{"compound": "c-silicon", "system": "Ru in an interstitial position (Ruᵢ), charge -1, spin 1/2, about D2d symmetry, nucleus: Si with 4 Si at 2.35 to 2.36 Å, 4.51 Å from the atom with the most spin, mean of 8 alike", "method": "HSE06", "remark": "the isotropic part lacks core polarization", "²⁹Si a_iso [MHz]": -17.6, "A_dip(²⁹Si) (A∥ = A_iso + 2A_dip) [MHz]": -1.42}
{"compound": "4H-silicon carbide", "space_group": "P6₃mc, #186", "system": "defect pair of a vacant Si site and a Ti-on-Si substitution (Va_Si–Ti_Si), 4H polytype, charge -2, spin 1, on the hexagonal site of Si and the quasi-cubic site of Si, about Cs symmetry, nucleus: Si with 4 C at 1.83 to 1.91 Å, 1.83 Å from the atom with the most spin, mean of 2 alike, the 2nd highest in isotropic coupling's size of 3 such", "method": "DD-PBE0 on HSE06 geometries", "remark": "the isotropic part lacks core polarization", "²⁹Si a_iso [MHz]": 11.6, "A_dip(²⁹Si) (A∥ = A_iso + 2A_dip) [MHz]": -0.43}
{"compound": "α-quartz silica", "space_group": "P3₂21, #154", "system": "Al-on-Si substitution (Al_Si), charge 0, spin 1/2, about C1 symmetry, nucleus: Si with 4 O at 1.59 to 1.67 Å, 1.67 Å from the atom with the most spin", "method": "r²SCAN on HSE06 geometries", "remark": "HSE06, which gave the structure, may spread the hole too far; the isotropic part lacks core polarization", "²⁹Si a_iso [MHz]": 26.6, "A_dip(²⁹Si) (A∥ = A_iso + 2A_dip) [MHz]": -0.53}